First-principles data

We ran r²SCAN+rVV10 on FeTaO4 (I-4m2) (-2.4% biaxial strain in the (001) plane) and found that its elastic strain energy is 14.36 meV per atom and its ⟨σ∥⟩ (tension positive) is -7.718 GPa.
When L10 AuCu (P4/mmm) (+2% uniaxial strain along [100], other dimensions held) is calculated with DFT-HSE06 (remark: doubtful), the elastic strain energy is 4.210 meV per atom.
When cubic Pb2AlNbO6 (No. 225) (under +3.6% shear between [001] and [110]) is calculated with DFT-r2SCAN, the elastic strain energy is 5.632 meV per atom and the shear stress is 4.151 GPa.
When monoclinic Ag2HgGeSSe3 (No. 8) ((001)-plane biaxial strain: +0.5%) is calculated with DFT-PBEsol, the elastic strain energy is 0.164 meV per atom and the ⟨σ∥⟩ (tension positive) is 0.211 GPa.
When orthorhombic BaAsF (No. 63) ((001)-plane biaxial strain: -2%) is calculated with DFT-HSE06, the elastic strain energy is 6.254 meV per atom and the ⟨σ∥⟩ (tension positive) is -2.214 GPa.
We ran DFT-PBEsol on triclinic NaAgHgGeSSe3 (No. 1) (ε_biax = +2% in the (010) plane, all other strains zero) and found that its elastic strain energy is 4.453 meV per atom and its ⟨σ∥⟩ (tension positive) is 1.378 GPa.
We ran DFT-r2SCAN on tetragonal CuZn2GaTe4 (No. 121) (ε_biax = +1.6% in the (100) plane, all other strains zero) and found that its elastic strain energy is 5.002 meV per atom and its ⟨σ∥⟩ (tension positive) is 1.721 GPa.
When trigonal HfSn4S6Se4 (No. 156) (ε_biax = +1.5% in the (0001) plane, all other strains zero) is calculated with r²SCAN+D3(BJ)-ATM, the elastic strain energy is 5.227 meV per atom and the ⟨σ∥⟩ (tension positive) is 2.220 GPa.